First-principles data

Calculations on KBiPb (Imma) with r2SCAN meta-GGA (remark: doubtful: the k-mesh, or the interpolation on it, may be too coarse) yield a formation energy of -0.36 eV/atom.
With r2SCAN meta-GGA, we obtain for a germanium-on-phosphorus substitution in AsPTa2 (Imm2) (1 in 9) (remark: doubtful: the average over energy may be far from the value at the Fermi level itself, and can even change the other way) an electronic density of states near the Fermi level (within about 0.4 eV) of 0.198 states/eV per atom.